Calculated properties

1. cubic Cd3PbSe4 (space group Pm-3m): LDA (remark: doubtful: it includes the strain energy of another functional's geometry) ΔEf -0.41 eV atom⁻¹
2. ScSeF (space group C2/m): rev-vdW-DF2 ΔEf -2.67 eV atom⁻¹
3. Sc4P3S (space group Cmmm): r2SCAN ΔEf -1.88 eV atom⁻¹
4. NiCu6Zn (space group P4/mmm): r2SCAN ΔEf -0.03 eV atom⁻¹
5. triclinic Au4Ag3CdIn (space group P-1), P-1 ordering, 67% unlike pairs: PET-OMat-S (machine-learned potential) ΔEf -0.13 eV atom⁻¹
6. LaIr2Ga2 (space group P4/nmm): PET-OMat-S (machine-learned potential) ΔEf -0.73 eV atom⁻¹
7. Ga4BAs4Sb (space group R3m): vdW-DF2 (remark: doubtful: it includes the strain energy of another functional's geometry) ΔEf 0.03 eV atom⁻¹
8. Sr2ScNbO6 (space group Fm-3m): SCAN+rVV10 ΔEf -3.52 eV atom⁻¹